When iridium-site gold in tetragonal CaIr₄Zn₈ [I4/mmm] (25% Au) is calculated with rMS-RPBEl, the average DOS within approximately ±0.4 eV of the Fermi level is 0.397 states/eV per atom.